Simulation summary

With HSEsol, we obtain for a sheet of Sn3V2O8 an electron affinity of 3.19 eV.
Calculations on a two-dimensional structure of platinum diselenide (uniaxially strained in-plane by +1.2%, normal to a shortest lattice vector) with PBE yield an electron affinity of 4.41 eV.
With PBE, we obtain for a two-dimensional structure of VOBrI an electron affinity of 5.01 eV.
Calculations on a two-dimensional structure of CdZn3Br8 (at the lattice parameters of Zn3CoBr8) with LDA yield an electron affinity of 3.84 eV.
Calculations on a two-dimensional structure of zirconium disulfide (ε_biax = -1% in plane) with PBEsol yield an electron affinity of 5.39 eV.
With PW91, we obtain for a two-dimensional structure of Ge2NBr an electron affinity of 4.18 eV.
With r2SCAN, we obtain for a two-dimensional structure of germanium telluride an electron affinity of 3.30 eV.
Calculations on a sheet of InS (+4.5% uniaxial strain along a shortest lattice vector) with r2SCAN+D3(BJ) yield an electron affinity of 4.49 eV.
With PBEsol, we obtain for a sheet of SnHgSe2 an electron affinity of 4.22 eV.
Calculations on a two-dimensional structure of MoW2Te2SSe3 with PBE (remark: doubtful) yield an electron affinity of 3.57 eV.
With HSE06, we obtain for a sheet of TiS2 an electron affinity of 5.47 eV.
With PBE+SOC, we obtain for a sheet of SbNbC2 (-1.2% uniaxial strain in its plane, at right angles to a shortest lattice vector) (remark: doubtful) an electron affinity of 5.09 eV.
Calculations on a sheet of W2S3Se with LDA+SOC yield an electron affinity of 4.13 eV.
With LAK, we obtain for a sheet of SnGeSe2 (+4.8% biaxial strain in its plane) (remark: doubtful) an electron affinity of 3.66 eV.
Calculations on a two-dimensional structure of MoWO4 with PBE yield an electron affinity of 5.42 eV.
Calculations on a two-dimensional structure of molybdenum disulfide (uniaxial strain εxx = +1%, x ∥ shortest lattice vector) with PBE0@PBE yield an electron affinity of 3.69 eV.
Calculations on a two-dimensional structure of GeBiSbSe4 with PBE yield an electron affinity of 4.77 eV.
With PBE, we obtain for a sheet of Hf2SnS3Se3 (+3% biaxial strain in its plane) an electron affinity of 5.63 eV.
Calculations on a two-dimensional structure of tin disulfide (uniaxial strain εxx = +2%, x ∥ shortest lattice vector) with r2SCAN+D3(BJ) yield an electron affinity of 5.30 eV.
With HSE06, we obtain for a sheet of ZrSe2 an electron affinity of 4.94 eV.
With HSE06, we obtain for a two-dimensional structure of SnCdI4 an electron affinity of 3.59 eV.
Calculations on a two-dimensional structure of Ti2ZrHf2S10 with r2SCAN+rVV10 yield an electron affinity of 5.53 eV.
Calculations on a two-dimensional structure of Ge3S4Se2 (at the lattice parameters of Sn3S4Se2) with HSE06@PBE (remark: doubtful) yield an electron affinity of 5.67 eV.
Calculations on a sheet of GeSnSe4 (on the lattice of ZrSnSe4) with revPBE yield an electron affinity of 5.52 eV.
With HSE06@PBE, we obtain for a two-dimensional structure of germanium selenide (uniaxially strained in-plane by +0.8%, normal to a shortest lattice vector) (remark: doubtful) an electron affinity of 3.58 eV.
Calculations on a two-dimensional structure of gallium telluride with r2SCAN yield an electron affinity of 3.70 eV.
Calculations on a two-dimensional structure of antimony telluride (ε_biax = +1.5% in plane) with r2SCAN yield an electron affinity of 4.36 eV.
Calculations on a sheet of Ge4SSeTe2 (+3.2% biaxial strain in its plane) with vdW-DF-cx yield an electron affinity of 3.89 eV.
Calculations on a sheet of Al2TeSe with r2SCAN+D3(BJ) (remark: doubtful) yield an electron affinity of 3.57 eV.
With PBE, we obtain for a two-dimensional structure of tungsten disulfide (ε_biax = +2% in plane) an electron affinity of 4.24 eV.
Calculations on a sheet of Sb4Se3Te3 (+4.5% biaxial strain in its plane) with HSE06@PBE (remark: doubtful) yield an electron affinity of 4.59 eV.
With HSE06, we obtain for a two-dimensional structure of Al2SeS (ε_biax = +0.75% in plane) an electron affinity of 3.76 eV.